Formula, Symmetry, Case, Theory, Remark, Substitutional energy [eV]
monoclinic SrLaIr, P2_1/m, "Au dopant on an Ir site (AuIr), 1 out of 8", DFT (r2SCAN), -, -0.43
tetragonal LaLuCu2O2Se2, P4mm, "Cl dopant on an O site (ClO), 1 out of 8", DFT (r2SCAN), doubtful, 5.14
trigonal MgPbSnS3, P3m1, "Ge dopant on a Sn site (GeSn), 1 out of 4", DFT (r2SCAN), -, 0.48
rhombohedral MgFeBi2O6, R3, "Ca dopant on a Mg site (CaMg), 1 out of 4", DFT (r2SCAN), "doubtful: the cells may differ in a second way, such as a distortion that only some of them made, so their differences needn't come from the stated change", -0.77
Ag5In, R32, "Mg substituting for In, 1 in 4", DFT (r2SCAN), -, -0.26
trigonal NbMo3Se6Te2, P3m1, "I dopant on a Te site (ITe) (site 1 of 2), 1 out of 8", optB88-vdW, doubtful: it includes the strain energy of another functional's geometry, 0.61
1T-vanadium(IV) sulfide, -, "Sn dopant on a vanadium site (Sn_{V}), 1 out of 9", HSE06+D3(BJ), doubtful: it includes the strain energy of another functional's geometry, 2.73
ZrTa5Al2C4, P-3m1, "Ti substituting for Ta (site 3 of 3), 1 in 20", optPBE-vdW, -, -0.85
monoclinic Nb5V, C2/m, "Hf dopant on a Nb site (Hf_{Nb}) (site 3 of 3), 1 out of 20", PET-OMAD-S (machine-learned potential), -, 0.28
orthorhombic Cu3VS2Te2, Cmm2, "Zn dopant on a Cu site (Zn_{Cu}) (site 2 of 2), 1 out of 12", PET-OMat-S (machine-learned potential), -, -0.18
LaAg8Te6, R-3, "In substituting for Ag (7-fold site), 1 in 16", PET-MAD-S 1.6 (machine-learned potential), -, -0.77
trigonal Co7Ge3Si, P3m1, "Fe dopant on a Co site (FeCo) (next to 6 Co, 2 Ge and 3 Si), 1 out of 21", DFT (r2SCAN), "doubtful: the cells may differ in a second way, such as a distortion that only some of them made, so their differences needn't come from the stated change", 0.05
trigonal CsPbInCl6, P312, "Sn dopant on a Pb site (SnPb), 1 out of 6", vdW-DF3-opt2, doubtful: it includes the strain energy of another functional's geometry, 0.41
trigonal Pd2Si (dipalladium silicide), P31m, "Sn dopant on a Si site (SnSi) (site 2 of 2), 1 out of 9", DFT (PBEsol), -, 0.59
orthorhombic PtZn3, Pmmn, "Pd dopant on a Pt site (PdPt), 1 out of 8", DFT (PBEsol), -, 0.13
tetragonal Ga2S2Te, I4_1md, "Hf dopant on a Ga site (HfGa), 1 out of 16", hybrid DFT (HSE06), -, 0.08